Calculated properties

MoOCl$_{4}$(ads) → MoCl$_{4}$(ads) + O(ads) on Mo(110) at a B precoverage of 23.2 nm⁻², supercell area of 1.12 nm² | r²SCAN+rVV10//rev-vdW-DF2 (remark: the same calculation in rev-vdW-DF2 missed its lab check on clean surfaces' barriers; an earlier saddle may be higher; it binds differently on the clean surface) | transition-state energy relative to that on the clean surface, both referenced to the gas phase 5.20 eV
reaction RuCp2* → Ru(cyclo[CCHCHCHCH])(Cp)* + H* on Ru(0001) precovered with 7.5 NH per nm², supercell area of 1.59 nm² | r²SCAN+rVV10//rev-vdW-DF2 (remark: the same calculation in rev-vdW-DF2 missed its lab check on clean surfaces' barriers; it binds differently on the clean surface) | transition-state energy relative to that on the clean surface, both referenced to the gas phase 0.57 eV
the reaction Rh(acac)3* → Rh(CH3C(O)CHC(CH2)O)(acac)2* + H* on Rh(111) precovered with 0.6 acac per nm², 1.57 nm² cell, acac: acetylacetonate | RPBE//rev-vdW-DF2 | transition-state energy relative to that on the clean surface, both referenced to the gas phase 0.34 eV